Calculated properties

L21 MnAu$_2$Al by r2SCAN (remark: without LO-TO splitting) -> top zone-centre optical mode 207 cm⁻¹
CoCu (P63/mmc) by PBEsol -> formation energy 0.1 eV per atom